Computed values

| formula | space group | functional | Fermi-level density of states [per eV per atom] |
|---|---|---|---|
| BiScSe₂ | R3̄m | r2SCAN+rVV10 | 0.15 |
| Zr₃VCo₈ | R3m | r2SCAN meta-GGA | 0.95 |
| Nb₂Co₆B | Fm3̄m | r2SCAN meta-GGA | 0.47 |
| Ba3ZnIn | Cmcm | r2SCAN+rVV10 | 0.62 |
| Cu5Zn | C2/m | r2SCAN meta-GGA | 0.27 |
| Y5Zr | Cm | r2SCAN meta-GGA | 0.88 |
| Ni4Rh5 | I4/mmm | r2SCAN meta-GGA | 0.96 |
| Mg₁₆IrAl₁₂ | R3m | r2SCAN meta-GGA | 0.32 |
| Y₃MgN | Pm3̄m | r2SCAN meta-GGA | 0.78 |
| MoFe14Ga | Cmmm | r2SCAN meta-GGA | 0.52 |
| NdFe₂Ge₂ | I4/mmm | r2SCAN meta-GGA | 0.42 |
| Fe₂Co₇Ni | C2/m | r2SCAN meta-GGA | 0.84 |
| Mo₂Rh₆Pt | C2/m | r2SCAN meta-GGA | 0.89 |
| Er2Ni12P7 | P-6 | r2SCAN meta-GGA | 0.47 |
| Mg8IrSn2 | Immm | r2SCAN meta-GGA | 0.29 |
| NbSi | Cmcm | r2SCAN meta-GGA | 0.51 |
| nickel disulfide | P2₁/c | r2SCAN+rVV10 | 0.046 |
| Hf₂InAl | P4/mmm | r2SCAN meta-GGA | 0.60 |
| Fe₂NiIr | Cmmm | r2SCAN meta-GGA | 0.63 |
| Ti3Se | I-4 | r2SCAN meta-GGA | 0.77 |
| WTe₃ | P2₁/c | r2SCAN+rVV10 | 0.26 |
| BaPtSb | P63/mmc | r2SCAN+rVV10 | 0.90 |
| TiFe₂Pd₈ | C2/m | r2SCAN meta-GGA | 0.54 |
| RhPd6Pt5 | Immm | r2SCAN meta-GGA | 1.33 |
| Sc3Se2S2 | C2/m | r2SCAN meta-GGA | 0.35 |
| Hf₂Co₃Ni | R3̄m | r2SCAN meta-GGA | 0.70 |
| EuHg₃ | P6₃/mmc | r2SCAN meta-GGA | 0.57 |
| Sr₃In₂Al₂ | Immm | r2SCAN meta-GGA | 0.61 |
| FeRh₃Pt₁₂ | P4/mmm | r2SCAN meta-GGA | 1.17 |
| ScTi2Te4 | C2/m | r2SCAN+rVV10 | 0.40 |
| Y₂AgIn₂ | P4/mbm | r2SCAN meta-GGA | 0.65 |
| SrIr4Si3 | P4/mmm | r2SCAN meta-GGA | 0.35 |